Simulation summary

Crystal  Case  Method  Remark  E_seg^FS (substitutional site in bulk Ir → most stable site on either fracture surface, negative = bound) [eV]
S-doped Σ7 (321)[-111] symmetric tilt grain boundary in fcc Ir  areal solute density 1/0.83 nm⁻²  DFT-r2SCAN  not checked against measurements  -5.14